## ordered Sn$_{0.5}$Ge$_{0.5}$Bi$_{2}$S$_{4}$ [C2/m, no. 12]
GLLB-SC results
theoretical VBM–CBM gap: 1.28 eV

## Na2GeO3 [Cmc21], at 20 GPa
GW (G₀W₀@PBE) results
theoretical direct gap E$_{g}$,dir: 5.395 eV